Task: estimate the RPBE//rev-vdW-DF2 result for *CHCHO + *O → *CHCO + *OH on Mo(111).
Answer: E_a relative to separately adsorbed reactants 1.55 eV

Task: estimate the r2SCAN+rVV10//rev-vdW-DF2 result for Al(CH3)* + H* → Al* + CH4* on the Ru(10-15) surface (remark: the same calculation in rev-vdW-DF2 missed its lab check).
Answer: E_a relative to separately adsorbed reactants 1.42 eV